Computed values

formula, space group, case, functional, remark, result
Si(100) 2×1 with both atoms of every dimer bearing one F, -, "etch step (*Si)2(*SiF)SiF + HF(g) → (*Si)2SiF2 + *SiHF (HF breaking the Si-Si dimer bond), 1.18 nm² cell", ωB97M-V//r²SCAN+rVV10 with a CCSD(T) cluster correction, r2SCAN+rVV10 missed its lab check on barriers, ΔE‡ relative to the adsorbed state 1.71 eV; TS energy relative to separated reactants 1.43 eV; activation energy of the reverse reaction 3.10 eV; overall energy barrier (largest energy rise from any state to any later state) 1.71 eV
initially clean rutile SnO2(110) with 3.1 adsorbed HCl molecules per nm², -, 1.29 nm² cell, r²SCAN+rVV10, sensitive to the slab's thickness, "mean net atomic charge (Bader) of added H with 1 O neighbors 0.63 e; d(H-O), mean for added H bonded to 1 O 0.979 Å"
pristine TiN(100), -, "reaction [CH3O]* + Ru(EtCp)(dmpd) → dmpd* + [CH3O]Ru(EtCp) (Ru(EtCp)(dmpd) = (2,4-dimethylpentadienyl)(ethylcyclopentadienyl)ruthenium) at a full inhibitor layer of trimethoxy(propyl)silane (bound by Si(nPr)(OMe)3 → SiC5H13O2* + CH3O*; 1.7 per nm²), less one molecule per cell,, 1.78 nm² cell, gas at 10 Pa", transition-state theory on optB88-vdW//r²SCAN+rVV10, "not checked against measurements; from a constrained structure, not a true saddle; its electronic state is in doubt; with estimated vibrations", "log10(net TOF / s⁻¹) at 150 °C, without competing reactions -19.0; log10(net TOF / s⁻¹) at 250 °C, without competing reactions -15.0; log10(net TOF / s⁻¹) at 350 °C, without competing reactions -12.3"
adsorbed SiI2 on Si/Ti-terminated Ti5Si3(0001), -, -, rev-vdW-DF2, "the program warned about an electronic state; some starts fell apart, so it may be short-lived", ΔE_ZPE upon adsorption 0.03 eV; sum of net atomic Bader charges over the adsorbate -0.93 e; ΔΦ (after minus before adsorption) at one adsorbate per 1.44 nm² 0.15 eV; maximum harmonic vibrational wavenumber of the adsorbate 330 cm⁻¹
4H-SiC (P63mc) with P on 6.25% of the Si sites (3.0×10²¹ cm⁻³), -, "periodic array of neutral dopants, site beside 4 C (quasi-cubic), at the undoped r2SCAN lattice, site symmetry 3m, no spin-orbit coupling", LAK on r²SCAN geometries, "not checked against measurements; another form is close in energy, and other methods may prefer it", "relative band velocity at EF (doped/undoped, with the dopant-array band-folding correction) 0.99; band-unfolding weight on the Fermi surface 84 %; P character of the band at the Fermi surface 18 %; contribution of the replaced host atom to the band at the Fermi surface before doping 4.6 %"
"MeNH2 adsorbed on hydroxylated α-Al2O3(0001), with 15.3 bridging OH per nm²", -, "coverage 0.73 per nm², intact", rev-vdW-DF2//r²SCAN+rVV10, not checked against measurements, adsorption energy E_ads (negative = exothermic) -0.54 eV
graphite(0001) slab, -, "one impact of a neutral 5 eV Ar atom, incident at 45° from the normal, on a line that passes 1.26 Å from C at the top and 0.43 Å from C at the top, slab at 0 K, depths below the host's highest atom, negative above it", r²SCAN molecular dynamics, "the total energy wasn't well conserved; one trajectory, not a mean", "E_kin,slab(t = 98.8 fs) 1.03 eV; E_kin,slab(t = 117 fs) 0.89 eV; E_kin,slab(t = 135.2 fs) 0.73 eV; E_kin,slab(t = 153.3 fs) 1.14 eV; E_kin,slab(t = 194.9 fs) 1.48 eV"
a-In-Zn-O (cation ratio In:Zn = 1:3), -, "In atom (bonded to 6 O at 2.16 to 2.34 Å), defect-free, quenched sample 4", HSE06 on r²SCAN geometries, "such values missed their lab check, which had only other elements; a learned potential made the glass", ¹¹⁵In quadrupolar coupling constant C_Q 133 MHz
HfO2 (hafnia), P21/c, "baddeleyite structure, axes a < b < c, β = 100°, in uniaxial strain normal to (010), lateral lattice held", HSE06 on r²SCAN geometries, not checked against measurements, ideal uniaxial strength at zero transverse strain (estimated at the strain where the r2SCAN stress peaks) 23.1 GPa
CH adlayer on the Si-terminated IrSi(011) surface (axes b < a < c), -, 1.57 nm² cell, rev-vdW-DF2, not checked against measurements; the surface itself rearranges, mean energy of formation per adsorbate from CH4(g) and H2(g) at 7.6 per nm² 1.69 eV; mean energy of formation per adsorbate from CH4(g) and H2(g) at 10.2 per nm² 1.80 eV; mean energy of formation per adsorbate from CH4(g) and H2(g) at 10.8 per nm² 1.88 eV; mean energy of formation per adsorbate from CH4(g) and H2(g) at 11.4 per nm² 1.94 eV; mean energy of formation per adsorbate from CH4(g) and H2(g) at 12.1 per nm² 1.99 eV; mean energy of formation per adsorbate from CH4(g) and H2(g) at 12.7 per nm² 2.08 eV
amorphous InGaZnO_x (In/Ga/Zn molar ratio 1/2/1), -, "O atom (bonded to 2 In and 1 Ga; 3.45 Å from the defect) at an O vacancy holding two H (charge +2; as one H on metal and a hydroxyl; the missing O was bonded to 2 In, 1 Ga and 1 Zn; nearest metals Zn at 2.0 Å, Ga at 2.1 Å, In at 2.5 Å, In at 2.9 Å and Ga at 3.2 Å)", LAK on r²SCAN geometries, such values missed their lab check; a learned potential made the glass, ¹⁷O quadrupolar coupling constant C_Q 4.53 MHz
"O DB back-bonded to one Si near SiO2/Si(001), structure model 4", -, 7.4 Å into the amorphous SiO2 from interface 1, HISS, one site in one model; shallow levels aren't counted, thermodynamically stable charge state with the Fermi level at the Si valence band maximum 0.00 e; stable charge state at the Si CBM -1 e
gaseous PtO3⁻, -, "doublet, anion of: platinum trioxide", ωB97X-D3(BJ), -, ZPE 0.191 eV
Zn on Hf's site near the interface of amorphous HfO2 on amorphous InGaZn4O7, -, "1.0 Å into the amorphous HfO2 from interface 1, at a site bonded to 5 O", HSE, one site in one model; the glass itself may hold the carrier; this method missed its lab check, "Et − Ev (0/-2), a-InGaZn4O7 1.67 eV; thermodynamic transition level (0/-2), energy below the conduction band minimum of amorphous InGaZn4O7 0.80 eV; Et − Ev (0/-2), a-HfO2 1.40 eV; thermodynamic transition level (0/-2), energy below the conduction band minimum of amorphous HfO2 4.15 eV"
zinc blende Ga0.75Sc0.25N doped with 4.17% B on the cation sites, -, "stress-free, one quasi-random Ga34Sc12B2N48 cell", r²SCAN+rVV10, not checked against measurements, energy relative to the wurtzite-type (B4) structure 43.9 meV per formula unit
bare Pt(111) slab, -, "one impact of a neutral 14.3 eV Xe atom, incident at 45° from the normal, on a line that passes 1.69 Å from Pt at the top and 0.41 Å from Pt at the top, slab at 0 K, at the moment of the greatest force on the projectile", RPBE on r²SCAN geometries, "not checked against measurements; one trajectory, not a mean", P.E. w.r.t. the resting slab and a non-interacting projectile 4.55 eV
"Mg–Pd pair (neutral atoms, isolated)", -, "lowest electronic state found, classical scattering by the repulsive part of the potential, by centre-of-mass energy", scalar-relativistic LDA, not checked against measurements, transport cross-section σtr at E = 100 eV 3.52 Å²; transport cross-section σtr at E = 300 eV 2.12 Å²; transport cross-section σtr at E = 1000 eV 1.05 Å²; transport cross-section σtr at E = 3000 eV 0.501 Å²
In3AlAs4, P-43m, "interstitial Si, an ordered alloy", r²SCAN+rVV10 with HSE06 band edges, a lower state may be missing; a further charge may be stable, minimum stable charge state 0.00 e
Cu3Pd, Pm-3m, "complex stacking fault (combined antiphase boundary and intrinsic stacking fault) on (111), with a shift of 1/6[11-2]", PBEsol on r²SCAN geometries, the same calculation in r2SCAN missed its lab check, planar fault energy 116 mJ/m²
gas-phase dissociation Ti(vinyl)Cl3 → TiCl3 + C2H3, -, -, PBE0-D3(BJ)//ωB97X-D3(BJ), not checked against measurements, "bond strength (BDE, 0 K) 2.48 eV"
"TiO2(001) (anatase, clean surface)", -, -, HSE06 ΔSCF on r²SCAN+rVV10 geometries, "the real surface's full reconstruction is left out; the substrate's Ti line converged slowly; its calibration, in a metal, may not carry over", "EB(Ti 2p3/2) (interior site ~4 Å deep, E_vac = 0, calibrated to one experimental line) 463.15 eV"
the transition state in the aqueous cleavage of the Al-O bond of Al(OH)2(H2O)-OAl(OH)2(H2O) (a cluster model of Al2O3) by OH⁻, -, "3 further explicit waters, etchant at 1 mol/L, hydrolysis; at this point: Al-O breaks", B3LYP-D4/C-PCM, -, interatomic distance r(Al-O) for the bond to the departing group 2.653 Å; imag. freq. (abs. value) 103 cm⁻¹
the 180° domain wall on (10-10) in R3c LiNbO3, -, "the X wall, at -2% biaxial strain across the polar axis", r²SCAN, -, 2ξ from tanh fit of the wall profile 1.9 Å
vapor-phase conversion of Ni(PF3)3 into NiH2(PF3)3 via H2 oxidative addition, -, -, ωB97X-D3(BJ), "a species has a lower, rearranged form", ΔS_rxn at 298 K and 1 bar -126.9 J/(mol K); zero-point energy difference (products minus reactants) 14.8 kJ/mol